Simulation summary

| Formula | Space group | System | Method | Remark | Result | observed |
|---|---|---|---|---|---|---|
| Ag2Al7Y3 | C2/m | Pb(Al) (6-fold site), 1 in 21 | LDA | - | density of states within about 0.4 eV of the Fermi level 0.352 states/eV per atom | - |
| (11-20)-oriented CoIr3 surface | R-3m | 8.0 Å film | HSE06 | doubtful: it includes the strain energy of another functional's geometry | surface energy 2.97 J/m2 | - |
| (1 1 0)-oriented Ga4PtY surface | Cmcm | 4.1 Å film | HSE06 | doubtful | density of states within about 0.2 eV of the Fermi level 0.372 states/eV per atom | - |
| Hf2Mg2Ti | I4/mmm | V(Hf)^{×}, 25-atom cell | r2SCAN | - | mean outward shift of the defect site's first shell of neighbours 0.011 Å; largest shift of a host atom 0.101 Å | - |
| Ag6InNi3Sb | Cm | - | HSEsol | - | calculated band gap 0.00 eV | - |
| Ag3Al4Ba2Ga | C222 | La(Ba), 1 in 6 | HSE06 | - | substitution energy -0.97 eV | - |
| B4PAsSb2 | R3m | (11-20) surface, 7.0 Å film | PBEsol | - | surface energy 1.32 J/m2 | - |
| (0 0 1)-oriented CaO5Se2 surface | C2/c | 10.7 Å film | HISS | - | calculated band gap 5.60 eV | - |
| Pt2Se5Ta2Te3 | P3m1 | - | SOGGA | - | density of states within about 0.4 eV of the Fermi level 0.422 states/eV per atom | - |
| B-Nb2O5 | C2/c | Fe(Nb), 1 in 8 | DD-RSH-CAM | - | calculated widest gap near the Fermi level 1.820 eV; calculated gap between filled and empty levels 1.820 eV; net spin moment of the cell 3 μB; largest spin moment on one atom 3.878 μB | undoped Nb2O5 (amorphous): band gap = 3.4 eV |
| Pt3Ru2 | R-3m | Au(Pt) (next to 12 Pt), 1 in 21 | HSE06 | doubtful: it includes the strain energy of another functional's geometry | substitution energy 0.38 eV | - |
| (1 1 0)-oriented Al4Co3Cu surface | P2/m | 6.9 Å film | HSE06 | - | calculated band gap 0.00 eV | - |
| K2O5Ti2 | C2/m | S(O) (next to 1 Ti), 1 in 20 | r2SCAN | - | substitution energy 2.45 eV | - |
| (1 0 0)-oriented Bi2Se2Te surface | Immm | 10.6 Å film | PBEsol | - | ionization potential 5.08 eV | - |
| ScHfAu4 | P4/mmm | - | HSE06 | - | calculated band gap 0.00 eV | - |
| (1 1 0)-oriented Pt8Ru surface | I4/mmm | 5.9 Å film | r2SCAN | - | work function 5.65 eV | - |
| MnAl | Pm-3m | - | HISS | - | density of states within about 0.4 eV of the Fermi level 0.285 states/eV per atom; spin polarisation near the Fermi level -53.35 %; largest spin moment on one atom 3.920 μB | MnAl (τ, P4/mmm): ordered moment = 1.94 μB (for Mn) |
| Hg4MgTe5 | Cm | Bi(Te) (site 5 of 5), 1 in 15 | HSE06 | - | calculated widest gap near the Fermi level 0.314 eV; calculated gap between filled and empty levels 0.000 eV | - |
| CGaHf3 | Cmcm | Hf(i)^{×}, 30-atom cell, from the pure elements | LDA | doubtful: it includes the strain energy of another functional's geometry | formation energy 4.15 eV | - |
| AuIn2NiPd | P3m1 | Au(Ni)^{×} (next to 1 Au, 7 In and 3 Ni), 30-atom cell, from the pure elements | PET-OMat-S (machine-learned potential) | - | formation energy -0.12 eV | - |
| AlDyZn | P-62m | - | PBEsol | - | density of states within about 0.4 eV of the Fermi level 2.016 states/eV per atom; spin polarisation near the Fermi level -76.27 %; largest spin moment on one atom 4.673 μB | - |
| In2Ga6Se7S | Cm | - | HSE06+D3 | - | volume 26.0 Å³/atom | - |
| HfV2MoO6 | R3 | - | MS2 | - | largest spin moment on one atom 1.913 μB | - |
| Y2Pt6P | R-3m | (0001) surface, 22.7 Å film | r²SCAN+SOC | - | work function 4.75 eV | - |
| TiVO4 | C2221 | (110) surface, 4.6 Å film | HSEsol | - | largest spin moment on one atom 0.801 μB | - |
| (1 0 0)-oriented AuBaIn3 surface | I4mm | 4.7 Å film | PBEsol | - | work function 3.65 eV | - |
| C7Ta6W | C2/m | - | LDA | - | density of states within about 0.4 eV of the Fermi level 0.349 states/eV per atom | - |
| (0 0 1)-oriented Si6TiV2 surface | C222 | 19.1 Å film | r²SCAN+D3(BJ)-ATM | - | work function 4.22 eV | - |
| Ge3Ir4La2Ti | P-4m2 | - | r²SCAN+SOC | doubtful: the average over energy may be far from the value at the Fermi level itself, and can even change the other way | density of states within about 0.4 eV of the Fermi level 0.606 states/eV per atom | - |
| (1 0 0)-oriented Ca2CuF8 surface | C2/m | 8.9 Å film | PBEsol+D3(BJ) | - | ionization potential 7.00 eV | - |
| MgAl2Se3S | Cm | - | r2SCAN | - | shear modulus (Hill average) 21.59 GPa; Young's modulus (Hill average) 55.51 GPa; energy of mixing from MgAl2Se4 and MgAl2S4 in the I-42m structure 4.205 meV/atom; Poisson's ratio (Hill average) 0.286; longitudinal speed of sound in a polycrystal 4.613 km/s; transverse speed of sound in a polycrystal 2.526 km/s | - |
| YLuO3 | R3c | - | SevenNet-0+D3(BJ) (machine-learned potential) | - | elastic constant C44 68.82 GPa; Poisson's ratio (Hill average) 0.313; longitudinal speed of sound in a polycrystal 5.602 km/s; transverse speed of sound in a polycrystal 2.922 km/s; elastic Debye temperature 404.0 K | - |